| compound | space group | theory | result |
|---|---|---|---|
| Am<sub>2</sub>O<sub>7</sub>Sn<sub>2</sub> | Fd-3m, cubic | HSE06 hybrid DFT | calculated smallest direct gap 2.50 eV |
| BaFrS<sub>4</sub>Ta | P2<sub>1</sub>/m, monoclinic | HSE06 hybrid DFT | calculated smallest direct gap 3.65 eV; bandgap calculated with spin–orbit coupling (SOC) 3.56 eV; calculated spin-orbit-corrected direct band-gap energy 3.63 eV |